Simulation summary

Calculations on mixed H/Br-terminated Ge(110), made from the one-H-per-top-Ge-atom surface by replacing 6.6 H per nm² with Br (1.36 nm² cell) with rev-vdW-DF2//r²SCAN+rVV10 (remark: r2SCAN+rVV10 missed its lab check on level shifts) yield a vacuum level shift relative to the unmodified surface, referenced to the electrostatic potential deep in the slab of 1.21 eV.